DFT results

rhombohedral C4 N3 Na1 (R-3c); r²SCAN; density 1.68 g/cm³; energy above competing phases 322 meV/atom; cohesive energy 5.60 eV/atom
hexagonal Ca3 Li2 Pb3 Pd1 (P-6m2); r²SCAN; magnetic moment 0.0 μB/atom
rhombohedral As12 Ir1 Ru3 (R-3); r²SCAN; magnetic moment 0.0 μB/atom
monoclinic As1 O6 Sb3 (P2$_{1}$); r²SCAN+rVV10; density 5.49 g/cm³; energy above competing phases 21 meV/atom; cohesive energy 4.25 eV/atom